According to r²SCAN, Mo₂RuNi (P4/mmm) has a second-order elastic constant C13 of 207.9 GPa, a second-order elastic constant C33 of 426.6 GPa, a second-order elastic constant C44 of 164.2 GPa, a Poisson's ratio (Hill) of 0.306, a polycrystalline P-wave velocity of 6.481 km/s and a shear sound speed (polycrystalline) of 3.429 km/s. At the GGA-PBEsol level, Ca₄GeS₅ (I4) shows a second-order elastic constant C13 of 19.30 GPa, a second-order elastic constant C33 of 131.4 GPa, a second-order elastic constant C44 of 28.19 GPa, a Poisson's ratio (Hill) of 0.232, a polycrystalline P-wave velocity of 6.093 km/s and a shear sound speed (polycrystalline) of 3.599 km/s. According to GGA-PBEsol, RbGaPH (P3m1) has a second-order elastic constant C13 of 20.49 GPa, a second-order elastic constant C33 of 45.68 GPa, a second-order elastic constant C44 of 25.70 GPa, a Poisson's ratio (Hill) of 0.231, a polycrystalline P-wave velocity of 4.430 km/s and a shear sound speed (polycrystalline) of 2.622 km/s. According to GGA-PBEsol, RbMgAs (P4/nmm) has a second-order elastic constant C13 of 14.48 GPa, a second-order elastic constant C33 of 33.76 GPa, a second-order elastic constant C44 of 12.29 GPa, a Poisson's ratio (Hill) of 0.222, a polycrystalline P-wave velocity of 3.673 km/s and a shear sound speed (polycrystalline) of 2.195 km/s. At the GGA-PBEsol level, MgGaAl (I4mm) shows a second-order elastic constant C13 of 45.12 GPa, a second-order elastic constant C33 of 101.7 GPa, a second-order elastic constant C44 of 20.10 GPa, an isotropically averaged Drude plasma energy of 9.718 eV, an intraband plasma energy for polarisation parallel to the basal plane of 10.28 eV and an ωp ∥ c of 8.493 eV. At the GGA-PBEsol level, BaIn₂Sb (P4mm) shows a second-order elastic constant C13 of 23.16 GPa, a second-order elastic constant C33 of 40.81 GPa, a second-order elastic constant C44 of 22.68 GPa, an isotropically averaged Drude plasma energy of 2.931 eV, an intraband plasma energy for polarisation parallel to the basal plane of 3.494 eV and an ωp ∥ c of 1.167 eV. According to GGA-PBEsol, Al₄NP₃ (R3m) has a second-order elastic constant C13 of 56.94 GPa, a second-order elastic constant C33 of 212.6 GPa, a second-order elastic constant C44 of 40.57 GPa, a Poisson's ratio (Hill) of 0.303, a Vickers hardness HV from an empirical formula of 6.663 GPa and a polycrystalline P-wave velocity of 7.894 km/s. According to DFT-LDA, yttrium tantalate (YTaO₄) (I4̄m2) has a second-order elastic constant C13 of 131.5 GPa, a second-order elastic constant C33 of 211.2 GPa, a second-order elastic constant C44 of 4.86 GPa and a Poisson's ratio (Hill) of 0.423. At the GGA-PBEsol level, TaRuNiAl (P4mm) shows a second-order elastic constant C13 of 195.9 GPa, a second-order elastic constant C33 of 255.1 GPa, a second-order elastic constant C44 of 92.66 GPa, a Poisson's ratio (Hill) of 0.355, a polycrystalline P-wave velocity of 5.212 km/s and a shear sound speed (polycrystalline) of 2.468 km/s. According to GGA-PBEsol, CaCu₂SiSe₄ (I4̄2m) has a second-order elastic constant C13 of 53.21 GPa, a second-order elastic constant C33 of 49.17 GPa, a second-order elastic constant C44 of 10.08 GPa, a Poisson's ratio (Hill) of 0.420, a polycrystalline P-wave velocity of 3.827 km/s and a shear sound speed (polycrystalline) of 1.422 km/s. According to GGA-PBEsol, B4NP3 (P3m1) has a second-order elastic constant C13 of 45.01 GPa, a second-order elastic constant C33 of 543.3 GPa, a second-order elastic constant C44 of 132.3 GPa, a Poisson's ratio (Hill) of 0.203, a Vickers hardness HV from an empirical formula of 21.19 GPa and a polycrystalline P-wave velocity of 11.09 km/s. At the GGA-PBEsol level, Al₇NAs₆ (R3) shows a second-order elastic constant C13 of 43.79 GPa, a second-order elastic constant C33 of 163.7 GPa, a second-order elastic constant C44 of 38.53 GPa, a Poisson's ratio (Hill) of 0.275, a Vickers hardness HV from an empirical formula of 6.595 GPa and a polycrystalline P-wave velocity of 6.089 km/s.